amorphous Cu50Zr50 with one Cu atom replaced by Si, mean value over the sites sampled | r²SCAN (remark: not checked against measurements; a learned potential made the glass; only 1 site gave a value; sites were chosen for an easy hop of the host's atom) | binding energy to a neighbouring Cu vacancy (positive if they attract) -0.08 eV | barrier to hop into a neighbouring Cu vacancy 0.14 eV